First-principles data

Si(111) with a monolayer of H (one on each outermost Si atom), etch step (*Si)SiCl3 + H2O(g) → *SiH + SiCl3(OH)(g) (H2O breaking the last Si-Si back bond), in-plane cell area of 1.15 nm² by r²SCAN+rVV10 -> zero-point contribution to the activation barrier measured from the adsorbed reactant -0.06 eV, zero-point energy correction to the TS energy with respect to the isolated reactants -0.03 eV, zero-point energy correction to the adsorption energy prior to reaction 0.03 eV, zero-point vibrational energy (ZPVE) correction to the reaction energy, with reactants and products at infinite separation -0.02 eV
a 3-layer stack of InSe in AbbA CaaC AbbA stacking, sites lettered from the bottom, anions in capitals by LDA (remark: not checked against measurements) -> avg. ESP at layer 2 atoms minus avg. ESP at layer 1 atoms (bottom-up numbering) 34.8 mV, avg. ESP at layer 3 atoms minus avg. ESP at layer 2 atoms (bottom-up numbering) -34.7 mV
W-site-doped 2H-WSe2 (P63/mmc) with an atomic ratio Ta/(W + Ta) of 4.17% (6.7×10²⁰ cm⁻³), bulk layered structure, periodically repeated neutral impurities, r2SCAN+rVV10 lattice of the pure host, spin-orbit coupling not included by HSE06 on r²SCAN+rVV10 geometries (remark: not checked against measurements; the sampled k-points may miss some valleys) -> hole Fermi energy measured down from the top of the valence band 0.276 eV, conduction band minimum relative to the Fermi level 1.703 eV
pristine Co(0001), surface Co atom (bonded to 9 Co, and to 3 C of the adsorbate; 0.3 Å above the adsorbate-free surface's top heavy atom) beside intact adsorbed hexafluorobutadiene, adsorption density 1.19 nm⁻² by r²SCAN ΔSCF on r²SCAN+rVV10 geometries (remark: its lab check passed, but had no case like this; its calibration, in a metal, may not carry over; about the mean of a spin-split line) -> Co 2p3/2 core-level binding energy relative to EF (calibrated against one experimental peak) 778.52 eV
gas-phase abstraction reaction of O atoms with SiH3N(CH3)2 to give SiH2N(CH3)2 and OH by CCSD(T)//ωB97X-D3(BJ) -> reaction enthalpy ΔHr (298 K) -51.7 kJ mol⁻¹
rutile-phase TiO2, (100) film clamped to the lattice of SnO2, space group Pnn2, the ideal rutile cell's axes by GGA-PBEsol (remark: the same calculation in r2SCAN+rVV10 missed its lab check; the cell is polar, so this may be a frozen ferroelectric's response; r2SCAN+rVV10 missed a lab check of how strain shifts anatase's soft mode; undoped rutile TiO2 comes out much too soft) -> frequency of the a-polarised soft phonon 153 cm⁻¹, soft-mode frequency along the b axis 175 cm⁻¹, frequency of the c-polarised soft phonon 285 cm⁻¹, fraction of the a-axis ionic permittivity due to the soft mode 0.41, soft-mode share of the b-axis lattice permittivity 0.60, relative weight of the soft mode in the phonon part of the permittivity (E ∥ c) 0.76
gas-phase dissociative electron attachment e⁻ + TeH(NHMe) → Te(NHMe)⁻ + H by B2GP-PLYP-D3(BJ)//ωB97X-D3(BJ) (remark: not checked against measurements) -> reaction threshold energy from thermochemistry at 0 K 0.95 eV
osbornite (titanium nitride), vacancy-assisted diffusion of substitutional sulfur on nitrogen sites, path: the lowest for long-range travel by GGA-PBEsol (remark: a rival form or path lies close; not checked against measurements) -> migration barrier at a hydrostatic volumetric strain of -1.5% 3.691 eV, migration barrier at a hydrostatic volumetric strain of +1.5% 3.528 eV, migration energy at -2% biaxial strain in the (001) plane for the most favorable orientation 3.405 eV, migration energy at +2% biaxial strain in the (001) plane for the most favorable orientation 2.944 eV, minimum hopping barrier among orientations at ε = -1% under uniaxial stress σ ∥ [100] 3.424 eV, minimum hopping barrier among orientations at ε = +1% under uniaxial stress σ ∥ [100] 3.461 eV